Calculated properties

C_O-Mg_Al in corundum (Al₂O₃) (charge 0, spin 1/2, about C1 symmetry, nucleus: Mg with 5 O at 1.94 to 2.17 Å, part of the defect, 2.44 Å from the atom with the most spin) was studied in DD-PBE0 on HSE06 geometries, where its ²⁵Mg nuclear quadrupole coupling constant equals 7.70 MHz and its net unpaired spin inside the atomic Voronoi polyhedron equals 0.029 electrons.
Within PBEsol on HSE06 geometries, the Re_Ga defect in β-Ga₂O₃ (No. 12) (charge +3, spin 1/2, on the Ga site with 6 O at a mean 2.00 Å, about Cs symmetry, nucleus: Ga with 6 O at 1.89 to 2.16 Å, 3.17 Å from the atom with the most spin, mean of 2 alike) (remark: the isotropic part lacks core polarization) is found to have an isotropic hf interaction constant a of ⁶⁹Ga of 174 MHz and an anisotropic part (A∥ − a_iso)/2 of the ⁶⁹Ga hyperfine interaction of 5.01 MHz.
an extra Cs atom in amorphous Si2N2O (charge +1, Fermi level at mid-gap, mean over cells' lowest sites) was studied in PBEsol on r2SCAN geometries (remark: not checked against measurements; a learned potential made the glass; the guest binds to a flaw of the glass in some cells; the glass settled further in some cells), where its solution energy with bulk cesium as the reference state equals -0.94 eV and its solution energy relative to an isolated Cs atom equals -1.71 eV.
Within LDA, ferroelectric orthorhombic (Pca2_1) ZrO₂ with 1.56% uncompensated oxygen vacancies (per O site) ((001) film, biaxial strain of 0%, Zr₃₂O₆₃ cell, homogeneous reversal via Pbcm in which oxygen passes through the cation planes) (remark: the same calculation in r2SCAN+rVV10 missed its lab check; real films switch at far lower fields) is found to have an E_c,int from the path's maximum slope, forward direction of 13.7 MV/cm and an intrinsic switching field from the maximum slope of the energy path, backward of 13.6 MV/cm.
Within optB86b-vdW on r2SCAN geometries, the Zr_Ti defect in TiSi₂ (No. 63) (remark: not checked against measurements) is found to have a Zr impurity formation energy, referenced to bulk Zr and bulk Ti of -0.01 eV.
Within HSE06, In on Hf's site next to Ta on Hf's site in monoclinic HfO2 (P21/c) (charge +1, spin 1/2, about C1 symmetry, nucleus: O with 2 Hf at 2.14 to 2.23 Å and 1 In at 2.20 Å, with the most spin) is found to have a ¹⁷O HFC principal value A_ii (lowest in magnitude) of 76.3 MHz, a ¹⁷O A-tensor eigenvalue of intermediate magnitude of 77.6 MHz, an oxygen-17 hyperfine interaction tensor eigenvalue farthest from zero of -295 MHz and a core contribution to the ¹⁷O Fermi contact term of 105 MHz.
Within r2SCAN, Si on Zr's site next to Ta on Zr's site in monoclinic ZrO2 (P21/c) (charge -1) (remark: such values missed their lab check, which had only other elements) is found to have a defect-induced change in the 3d binding energy of one zirconium atom 2.8 Å from the center of the defect (initial-state model, relative to the perfect crystal) of -0.11 eV, a defect-induced change in the 3d binding energy of one zirconium atom 3.8 Å from the center of the defect (initial-state model, relative to the perfect crystal) of -0.10 eV, a defect-induced change in the 3d binding energy of one zirconium atom 4.3 Å from the center of the defect (initial-state model, relative to the perfect crystal) of -0.37 eV and a defect-induced change in the 3d binding energy of one zirconium atom 5.0 Å from the center of the defect (initial-state model, relative to the perfect crystal) of -0.32 eV.
Within r2SCAN, 4H-SiC (space group P6₃mc) in which V replaces 2.78% of the C atoms (1.3×10²¹ cm⁻³) (neutral dopants in a periodic supercell, hexagonal site with 4 Si neighbours, lattice fixed at the undoped host's r2SCAN values, site symmetry m, without spin-orbit coupling) (remark: not checked against measurements; another form is close in energy, and other methods may prefer it) is found to have a calculated mean energy of the lowest minority-spin V d level in the gap (above the valence band edge) of 0.73 eV, a calculated bottom of the lowest minority-spin V d level in the gap (above the valence band edge) of 0.54 eV, a calculated top of the lowest minority-spin V d level in the gap (above the valence band edge) of 1.12 eV, a filling of the lowest minority-spin V d level in the gap of 100 % and a share on V of the lowest minority-spin V d level in the gap of 45 %.